First-principles data

Ba₂MnSe₄ (I4/mmm, no. 139); HSE06 (remark: not the ground state); magnetic moment per atom: 0.00 μ_B/atom
Co₇Pd₂ (P6̄2m, no. 189); PBEsol+SOC; magnetic moment per atom: 1.38 μ_B/atom
MnRhAsO (Pmmn, no. 59), spins parallel; GAM; magnetic moment per atom: 1.18 μ_B/atom
RbKMoCl₄Br₂ (C2, no. 5), +2.4% uniaxial strain along [001]; r²SCAN; magnetic moment per atom: 0.22 μ_B/atom
PbFCl-type NdSF; r2SCAN+SOC; magnetic moment per atom: 1.00 μ_B/atom
Fe₁₂Mn₃Ni (Pm3̄m, no. 221); PBEsol; magnetic moment per atom: 1.82 μ_B/atom
Ba₄TiRu₃O₁₂ (R3̄m, no. 166), at 2.5 GPa; AM05; magnetic moment per atom: 0.12 μ_B/atom
InFeGaF₆ (C2, no. 5), spins up-up-down-down; HSE06; magnetic moment per atom: 0.00 μ_B/atom
Rh2Co3PtAl2 (Pmmm); r²SCAN; magnetic moment per atom: 0.83 μ_B/atom
Ti₂Ir₂Co₂ZnGa (P4̄m2, no. 115); rVV10; magnetic moment per atom: 0.13 μ_B/atom
PtPdNiGa (Pmmm); HSE06; magnetic moment per atom: 0.23 μ_B/atom
Hf₃VCo₄ (P4/mmm, no. 123), +2% biaxial strain in the (001) plane, other dimensions held; r²SCAN; magnetic moment per atom: 0.64 μ_B/atom
Rh5Fe (P4/mmm), at 5 GPa; optB88-vdW (remark: not the ground state); magnetic moment per atom: 0.39 μ_B/atom
CrNi₃ (Pmmm, no. 47), +1% biaxial strain in the (001) plane; r²SCAN; magnetic moment per atom: 0.90 μ_B/atom
Fe2InGa3Se8 (C2), spins ferromagnetic; HSEsol; magnetic moment per atom: 0.57 μ_B/atom
NiNb2O6 (P42/mnm); r²SCAN; magnetic moment per atom: 0.22 μ_B/atom
D03-ordered Fe₃Al, -2.4% uniaxial strain along [111]; LDA; magnetic moment per atom: 0.77 μ_B/atom; vs observed: unstrained Fe3Al (Fm-3m): saturation moment per atom = 1.3 μB
Mn₄GaAlN₂ (P6̄m2, no. 187), on the lattice of Ti4GaAlN2; r²SCAN; magnetic moment per atom: 1.73 μ_B/atom
TaCr₂AlC₂ (P6₃/mmc, no. 194); PBEsol+SOC; magnetic moment per atom: 0.46 μ_B/atom
Cr₂CoGe (F4̄3m, no. 216); PBEsol (remark: doubtful); magnetic moment per atom: 0.26 μ_B/atom
Hf₃MnPd₁₂ (P4/mmm, no. 123), +3% shear strain between [001] and [110]; PBEsol; magnetic moment per atom: 0.27 μ_B/atom
Co₂Pt₂PdNi (P4mm, no. 99), -1.5% biaxial strain in the (001) plane; AM05; magnetic moment per atom: 0.90 μ_B/atom
NiTa₂Cl₁₂ (P1̄, no. 2), -3.6% uniaxial strain along [100], other dimensions held; LDA; magnetic moment per atom: 0.13 μ_B/atom
V₂Ni₃ (Cmcm, no. 63); HSE03; magnetic moment per atom: 0.72 μ_B/atom